crystal  symmetry  theory  refractive index at 589 nm (across c)  refractive index at 589 nm (along c)
BiSr2I  R-3m  r²SCAN shifted to the HSE06 gap + spin-orbit coupling  2.85  3.07